compound	case	theory	remark	Mo 3d5/2 core-level binding energy (CLBE, Fermi-level reference, aligned to one measured peak) [eV]	ΔEB(Mo 3d5/2) relative to the substrate line [eV]
bare Mo(110)	surface Mo atom (bonded to H and 10 Mo, and to Si of the adsorbate; level with the adsorbate-free surface's top heavy atom; one of 2 alike) beside intact adsorbed SiH3, coverage 0.89 per nm²	RPBE ΔSCF on r²SCAN+rVV10 geometries	its lab check passed, but had no case like this; at best metastable, as a reacted form is lower	227.66	-0.24